Simulation summary

## O adatom on Ir(211) precovered with 1.8 CH₂CHCH₂ per nm², surface cell area 1.09 nm²
rev-vdW-DF2 results
shortest bond from adsorbate O to surface Ir: 1.93 Å